{"formula": "single In-for-Mo substitution 5.0 Å under the terminating Si plane of tetragonal MoSi2(112)", "xc": "RPBE on rescaled rev-vdW-DF2 geometries", "remark": "the same calculation in rev-vdW-DF2 missed its lab check on pure metals", "substitution energy (In taken from gaseous InH3 minus 3/2 H2, Mo returned to solid Mo) [eV]": 2.91}